Calculated properties

hydrogen-covered diamond (001) with 2×1 periodicity, reaction NH2(g) + H* → NH3(g) (abstraction by a radical) at a surface C atom, in-plane supercell area 1.01 nm²
functional: r2SCAN+rVV10
transition-state Bader charge of the reacting C atom: -0.11 e
transition-state Bader charge of the reacting H atom: 0.24 e
transition-state Bader charge of the reacting N atom: -0.89 e